With rev-vdW-DF2, we obtain for the band of the bend of OH bonded to Hf and two Zr (the higher in wavenumber of 2 such; one mode per cell) at the reacting site after the step O-H* + O-HfCl3* → (O)2HfCl2* + HCl (earlier: HfCl4 binds at O-H and loses Cl as HCl) on hydroxylated m-ZrO2(-111) surface at a bridging OH coverage of 4.5 nm⁻² (1.3 nm² cell) (remark: not checked against measurements; the product may have lower forms) an IR intensity per cell with the field normal to the surface of 46 km/mol. With PBEsol on r²SCAN geometries, we obtain for the beryllium interstitial (Be_{i}) in hexagonal pentatitanium trisilicide [#193] (remark: not checked against measurements) a solution energy of Be relative to bulk Be of 0.74 eV. With r²SCAN+rVV10, we obtain for a C atom (in C5H5Mg; bonded to H, 2 C and Mg; one of 5 alike) of the adsorbed product of the step O-H* + MgCp2 → O-Mg(C5H5)* + CpH on hydroxylated wurtzite ZnO(10-10), with 3.0 terminal OH, 3.0 bridging OH and 3.0 H2O per nm² of surface (coverage 0.75 per nm²) (remark: the product may have lower forms) a d_C-H of 1.08 Å, an internuclear distance of the carbon-carbon bond of 1.42 Å, a d_C-Mg of 2.36 Å and a height h above the top non-H atom of the adsorbate-free slab of 1.8 Å. Calculations on a surface Si atom (bonded to 4 O, and to O of the adsorbate; 1.5 Å below the adsorbate-free surface's top heavy atom) beside intact adsorbed Si(OEt)4 on dried amorphous SiO2, with strained, exposed Si and 1.4 free OH per nm² (coverage 0.69 per nm²) with r²SCAN+rVV10 (remark: one small patch, and a learned potential made the glass; the surface is metastable, as it has a lower form; at best metastable, as a reacted form is lower) yield a shortest Si-O bond distance of 1.69 Å, a max. Si-O bond distance of 1.73 Å and an interatomic distance of the Si-O bond (substrate to adsorbate) of 1.83 Å.